Within DFT (r2SCAN), monoclinic MgCoPtSi2 (space group C2/m, monoclinic) (superlattice with a 1 + 1 repeat) is found to have an atomic volume of 15.1 Å3/atom.